Simulation summary

rhombohedral Na3Bi3PaTe8 in R-3m, No. 166 by r2SCAN+rVV10 → Vzz at the Na nucleus -0.085 ×10²¹ V/m², ηQ(Na) 0.13, size of the Na NMR quadrupolar coupling CQ 0.213 MHz, highest nuclear quadrupole resonance frequency of sodium 0.107 MHz, Vzz at the Bi nucleus 6.49 ×10²¹ V/m², ηQ(Bi) 0.72
Rb3La2NpTe6 in C2/m by r2SCAN+rVV10 → Vzz at the La nucleus 2.03 ×10²¹ V/m², ηQ(La) 0.12, size of the La NMR quadrupolar coupling CQ 10.1 MHz, highest nuclear quadrupole resonance frequency of lanthanum 2.16 MHz
La2Rh3In in R-3m by r²SCAN → Vzz at the In nucleus -14.0 ×10²¹ V/m², ηQ(In) 0.00, size of the In NMR quadrupolar coupling CQ 262 MHz, highest nuclear quadrupole resonance frequency of indium 43.7 MHz
Sr3SeS2 in Immm by r2SCAN+rVV10 → Vzz at the Se nucleus 1.12 ×10²¹ V/m², ηQ(Se) 0.41, Vzz at the S nucleus -0.26 ×10²¹ V/m², ηQ(S) 0.88, size of the S NMR quadrupolar coupling CQ 0.436 MHz, highest nuclear quadrupole resonance frequency of sulfur 0.244 MHz